Simulation summary

Within MACE-MPA-0+D3(BJ) (machine-learned potential), Mg2Cd2TeS3 (space group Cm) is found to have a transverse acoustic velocity vT in polycrystalline form of 1.804 km/s and a Debye temperature from elastic constants of 204.3 K. Within DFT (PBEsol), Ag3 Au1 Bi4 Sr4 (space group P-43m, #215) is found to have a transverse acoustic velocity vT in polycrystalline form of 1.616 km/s and a Debye temperature from elastic constants of 174.2 K. Within PET-MAD-S 1.6 (machine-learned potential), Al1 Ba1 Sn3 Sr1 Zn4 (space group I2_12_12_1, #24) is found to have a transverse acoustic velocity vT in polycrystalline form of 1.965 km/s and a Debye temperature from elastic constants of 226.9 K. Within SevenNet-0 (machine-learned potential), Cu1 Mg3 S2 Te2 (space group C2, #5) is found to have a transverse acoustic velocity vT in polycrystalline form of 1.764 km/s and a Debye temperature from elastic constants of 199.4 K.